Computed values

| crystal | space group | functional | remark | heat of formation [eV/atom] | experiment |
|---|---|---|---|---|---|
| InGaAl2Sb4 | P-42m | PET-OMat-S+D3(BJ) (machine-learned potential) | - | -0.05 | - |
| tetragonal K1 Na1 O1 | P4/nmm | HSE06 hybrid DFT | - | -1.10 | - |
| trigonal Be1 H1 Mg1 Sb1 | P3m1 | RPA@r²SCAN | - | -0.11 | - |
| Ti4CoCu3 | P4mm | r²SCAN-L | - | -0.12 | - |
| monoclinic Ge1 P6 Si2 Zn3 | C2 | PET-MAD-S 1.6+D3(BJ) (machine-learned potential) | - | -0.33 | - |
| monoclinic Bi4 Hf3 Y4 Zr1 | C2/m | PET-OMat-S (machine-learned potential) | - | -0.48 | - |
| Hg7S4Te3 | R3m | DFT (PBEsol) | - | -0.14 | - |
| rhombohedral Ca1 Ga1 Ge1 Pd1 | R3m | HSE06 hybrid DFT | doubtful: it includes the strain energy of another functional's geometry | -0.65 | - |
| monoclinic Nb1 Ta1 | P2<sub>1</sub>/m | SCAN+rVV10 | - | -0.01 | - |
| orthorhombic Al1 B1 Ga3 Sb5 | Imm2 | r2SCAN meta-GGA | - | -0.03 | - |
| orthorhombic Ir2 W1 | Cmcm | MS2 | doubtful: it includes the strain energy of another functional's geometry | -0.30 | - |
| tetragonal In3 Mg1 Sr1 | I-4m2 | AM05+SOC | doubtful: it includes the strain energy of another functional's geometry | -0.32 | - |
| SrCaAsBr | R3m | HSE06 hybrid DFT | doubtful: it includes the strain energy of another functional's geometry | -1.74 | - |
| tetragonal TiO<sub>2</sub> (titanium dioxide) | I4/mmm | WC | doubtful: it includes the strain energy of another functional's geometry | -3.11 | TiO2 (orthorhombic): formation enthalpy = -912 kJ/mol (293 K) |
| Hg3ZnSe4 | R3m | r2SCAN meta-GGA | - | -0.38 | - |
| trigonal Cs1 In1 Te1 | P3m1 | SevenNet-0 (machine-learned potential) | - | -0.64 | - |